Calculated properties

crystal & symmetry & method & calculated band gap [eV] \\
\hline
Nb2ZrSi2C5 & P3m1, trigonal & HSE06 & 0.00 \\